| Crystal | Space group | System | Method | Result |
|---|---|---|---|---|
| BaRh₂Sn | R3̄m | - | r2SCAN+D3(BJ)+SOC | density of states within about 0.2 eV of the Fermi energy 0.679 states/eV per atom; mean magnitude of the group velocity on the Fermi surface 4.371 10⁵ m/s |
| Mg₃Hg₃Se₄Te₂ | P3m1 | at 1 GPa | WC | cell volume per atom 29.4 Å³ per atom |